Calculated properties

r2SCAN meta-GGA run on LuSc3C3 (space group Cc) finished: electron effective mass = 0.21 m_e
r2SCAN-L run on InGa2Al4N7 (space group R3m) finished: theoretical direct gap E_g,dir = 1.508 eV
r2SCAN meta-GGA run on V6TeSe (space group P3) finished: atomic volume = 13.8 Å3/atom
PET-OMAD-S (machine-learned potential) run on MgAg2TeSe4 (space group Imma), Imma-ordered, unlike-pair fraction 46% finished: E_form = -0.32 eV per atom